First-principles data

- HfZrO4 (Cmmm), Cr on Zr's site: DFT-r2SCAN m_loc(Cr), q = 0, PAW-sphere projection 1.95 μB, m_loc(Cr), q = -1, PAW-sphere projection 2.66 μB, m_loc(Cr), q = -2, PAW-sphere projection 3.24 μB